First-principles data

When a neutral vacant nitrogen site (site 6 of 6) in gallium aluminum nitride (GaAl₅N₆) (Cm, No. 8) (36 atoms/cell) is calculated with PBE, the mean outward relaxation of the nearest neighbours around the defect is -0.031 Å and the max. displacement of host atoms is 0.077 Å.
We ran optB88-vdW on a two-dimensional crystal of S₃TeW₂ (Pmn2₁, No. 31) (2 ML) (remark: doubtful) and found that its ionization energy is 5.99 eV.